Calculated properties

hexagonal NaNbTe2 (sodium niobium telluride) (space group P6_3/mmc, no. 194)
functional: r2SCAN+rVV10
effective mass of holes in the a–b plane: 0.97 m_e
hole effective mass along c: 0.63 m_e

tetragonal CsNaSe (cesium sodium selenide) (space group P4/nmm, no. 129)
functional: r2SCAN+rVV10
effective mass of holes in the a–b plane: 1.4 m_e
hole effective mass along c: 3.4 m_e

tetragonal K2CuBr5 (potassium copper bromide) (space group I4mm, no. 107)
functional: r2SCAN+rVV10
effective mass of holes in the a–b plane: 1.2 m_e
hole effective mass along c: 2.0 m_e

Na3Y3PaS8 (space group R-3m)
functional: DFT (r2SCAN)
effective mass of holes in the a–b plane: 44 m_e

trigonal BaBiPuO6 (barium bismuth plutonium oxide) (space group P-31c, no. 163)
functional: DFT (r2SCAN)
effective mass of holes in the a–b plane: 3.2 m_e
hole effective mass along c: 4.9 m_e

triclinic C16H20AuN4NaO4S6 (space group P-1, no. 2)
functional: r2SCAN+rVV10
hole mass mh at 12° off the b-axis: 0.55 m_e
hole mass along an axis tilted 9° from [10−1]: 7.8 m_e

monoclinic C12H8FeN2 (space group P2_1/m, no. 11)
functional: r2SCAN+rVV10
hole effective mass at 7° from the c* axis: 15 m_e

tetragonal FeAl2S4 (iron aluminum sulfide) (space group I-42m, no. 121)
functional: DFT (r2SCAN)
effective mass of holes in the a–b plane: 19 m_e
hole effective mass along c: 9.3 m_e

orthorhombic RbSm2Ag3Se5 (rubidium samarium silver selenide) (space group Cmcm, no. 63)
functional: r2SCAN+rVV10
mh* (∥ a): 0.24 m_e
hole effective mass along c: 0.95 m_e
b-axis hole effective mass: 2.3 m_e

CuPt-ordered Ga0.5Al0.5As (space group R3m, no. 160)
functional: DFT (r2SCAN)
effective mass of holes in the a–b plane: 0.39 m_e
hole effective mass along c: 0.59 m_e

tetragonal TlPb2Br5 (thallium lead bromide) (space group I4/mcm, no. 140)
functional: r2SCAN+rVV10
effective mass of holes in the a–b plane: 1.2 m_e
hole effective mass along c: 1.2 m_e

monoclinic Co(SCN)2 (space group C2/m, no. 12)
functional: r2SCAN+rVV10
m* of holes at 3° from the a-axis: 2.0 m_e
b-axis hole effective mass: 2.3 m_e
hole effective mass at 3° from the c* axis: 28 m_e

Na3DyEr2S6 (space group C2/m)
functional: DFT (r2SCAN)
mh* (∥ a): 0.72 m_e
b-axis hole effective mass: 0.72 m_e
hole effective mass mh* normal to the (001) plane: 3.2 m_e

monoclinic Cs2TcBr4Cl2 (space group C2/m, no. 12)
functional: r2SCAN+rVV10
hole effective mass along c: 4.2 m_e
mh* (∥ a): 4.8 m_e
b-axis hole effective mass: 7.9 m_e

trigonal Li2MnBr6 (lithium manganese bromide) (space group P-31m, no. 162)
functional: r2SCAN+U+rVV10
effective mass of holes in the a–b plane: 4.2 m_e
hole effective mass along c: 0.92 m_e

tetragonal PbTe (lead telluride) (space group I4/mmm, no. 139)
functional: r2SCAN+rVV10
effective mass of holes in the a–b plane: 1.3 m_e
hole effective mass along c: 0.16 m_e
experiment: PbTe (halite, Fm-3m): hole mass 0.14 m_e (density-of-states); PbTe (rock salt, Fm-3m): hole mass 0.2 m_e

triclinic C14H14CdO8 (space group P-1, no. 2)
functional: r2SCAN+rVV10
effective mass of holes at 4° to the ac-plane normal: 4.3 m_e
mh* (∥ a): 5.3 m_e

NaSrSmCl6 (space group P-31c)
functional: r2SCAN+rVV10
effective mass of holes in the a–b plane: 14 m_e
hole effective mass along c: 1.6 m_e

monoclinic KNa2CeCl8 (potassium sodium cerium chloride) (space group P2/m, no. 10)
functional: r2SCAN+rVV10
mh* (∥ a): 0.13 m_e

orthorhombic Sr4FeRuO8 (strontium iron ruthenium oxide) (space group Cmmm, no. 65)
functional: r2SCAN+U
hole effective mass along c: 2.5 m_e
b-axis hole effective mass: 3.6 m_e
mh* (∥ a): 4.1 m_e

monoclinic K2Pb2Te2S (space group C2/m, no. 12)
functional: r2SCAN+rVV10
effective mass of holes at 14° to the bc-plane normal: 0.20 m_e
b-axis hole effective mass: 0.87 m_e
effective mass of holes at 14° to the c-axis: 2.6 m_e

triclinic ZnIn2CrO6 (zinc indium chromium oxide) (space group P1, no. 1)
functional: r2SCAN+U
hole mass along an axis tilted 18° from [110]: 3.1 m_e
hole mass along an axis tilted 3° from [1−1−1]: 4.6 m_e
hole mass along an axis tilted 22° from [101]: 7.6 m_e

InPS4 (space group C2221)
functional: r2SCAN+rVV10
b-axis hole effective mass: 0.93 m_e
hole effective mass along c: 1.2 m_e
mh* (∥ a): 1.3 m_e

triclinic Sr2CrN3 (strontium chromium nitride) (space group P-1, no. 2)
functional: DFT (r2SCAN)
hole effective mass at 30° from the c* axis: 2.2 m_e
effective mass of holes at 31° to the bc-plane normal: 6.2 m_e
hole mass mh at 30° off the b-axis: 8.3 m_e